Simulation summary

cubic MnRbF3 was studied in DFT (PBEsol), where its CBM effective mass equals 0.47 m0.

In the lab, SiO2 (amorphous) shows an electron mass of 0.5 m_e (film, tunnelling effective mass, thermally grown thin oxide, Fowler-Nordheim tunnelling). Within DFT (PBEsol), orthorhombic SiO2 in Cmcm, #63 is found to have a CBM effective mass of 0.62 m0.

Li7NbO6 in R3 (-2% biaxial strain in the (0001) plane) was studied in DFT (PBE), where its CBM effective mass equals 2.40 m0.

Experiment gives Si3N4 (amorphous) an electron mass of 0.5 m_e (film, approximate value). Within DFT (r2SCAN), alpha-Si3N4 (biaxial ε_∥ = -0.5%, (11-20) plane) is found to have a CBM effective mass of 0.67 m0.